{"compound": "TiCr3CuTe8", "space_group": "R3m, #160", "method": "AM05", "remark": "doubtful: it includes the strain energy of another functional's geometry", "energy of mixing from Ti4CuTe8 and Cr4CuTe8 in the F-43m structure [meV/atom]": 3.828}